| compound | space group | functional | formation enthalpy [eV/atom] | lab value |
|---|---|---|---|---|
| monoclinic Fe4Ge3 | C2/m | DFT (r2SCAN) | 0.08 | - |
| rhombohedral Bi2O3 | R3 | DFT (r2SCAN) | -1.21 | Bi2O3 (P21/c): formation enthalpy = -577 kJ/mol (298 K) |
| monoclinic As2TeS2 | C2 | r²SCAN+rVV10 | -0.11 | - |
| tetragonal K5SiN3 | P-4m2 | DFT (r2SCAN) | -0.37 | - |
| rhombohedral Pb2ScOsO6 | R3 | DFT (r2SCAN) | -1.85 | - |
| monoclinic OsO3 | P2_1/c | r²SCAN+rVV10 | -0.99 | - |
| tetragonal Lu2Ta5V3Fe20 | I-4m2 | DFT (r2SCAN) | -0.04 | - |
| monoclinic WMo2O7 | Pc | r²SCAN+rVV10 | -2.20 | - |
| hexagonal Sc2Te | P6_3/mmc | r²SCAN+rVV10 | -0.71 | - |
| TiSi2N4 | P63/mmc | DFT (r2SCAN) | -1.25 | - |
| orthorhombic FePd2Se2 | Ibam | OFR2 | -0.27 | - |
| orthorhombic TlPb2SbO4 | Pmn2_1 | r²SCAN+rVV10 | -1.25 | - |
| orthorhombic Co2PdGa2 | Immm | DFT (r2SCAN) | -0.15 | - |
| monoclinic LaTi3O6 | Cm | r²SCAN+U | -3.31 | - |
| trigonal Nb2MnH2 | P-3 | r²SCAN+rVV10 | -0.09 | - |
| rhombohedral GeTe | - | r²SCAN+rVV10 | -0.04 | formation enthalpy = -7.8 kcal/mol (298 K) |
| KCdOF | P63mc | r²SCAN+rVV10 | -1.95 | - |
| triclinic Ge2WO7 | P-1 | r²SCAN+rVV10 | -2.04 | - |
| triclinic BaAlO4 | P1 | DFT (r2SCAN) | -2.41 | - |
| LaPtNbO6 | P312 | DFT (r2SCAN) | -2.41 | - |
| tetragonal CrOsO4 | I4_1md | r²SCAN+rVV10 | -1.73 | - |
| triclinic Ti2WO7 | P-1 | r²SCAN+rVV10 | -2.94 | - |
| Bi2SbSe3 | P-3m1 | r²SCAN+D4 | -0.36 | - |
| tetragonal V5Mn4C3 | I4/mmm | DFT (r2SCAN) | -0.36 | - |